{"compound": "MnBPb", "space_group": "P2_1/m, #11", "method": "PBEsol+SOC", "net spin moment [μ_B/atom]": 1.04}
{"compound": "La6PAs5", "space_group": "C2/m, #12", "system": "[001]–[010] shear strain: +4.5%", "method": "r2SCAN", "nearest-neighbor distance averaged over all atoms [Å]": 3.041, "minimum first-shell distance around La [Å]": 3.019, "longest La–X distance (X = first-shell neighbor) [Å]": 3.151}